| crystal | case | theory | remark | Y solution energy with bixbyite Y<sub>2</sub>O<sub>3</sub> and H<sub>2</sub>O as sources and monoclinic HfO<sub>2</sub> as sink [eV per Y] | doping-induced change in the vacuum-level step (face with the higher undoped vacuum level minus face with the lower) [eV] |
|---|---|---|---|---|---|
| freestanding (100)-oriented Hf<sub>0.5</sub>Zr<sub>0.5</sub>O<sub>2</sub> thin film 6 cation layers thick, cut from the ferroelectric orthorhombic Pca2_1 phase | polar axis c, Hf and Zr in alternate planes, 1×2 cell, bare, doped with 1 Y for Hf and 1 interstitial H per 51 Å² cell, dopants in the outermost cation layer at the face with the lower vacuum level before doping | r2SCAN on r2SCAN+rVV10 geometries | not checked against measurements; the doped film is only metastable | -1.366 | 1.24 |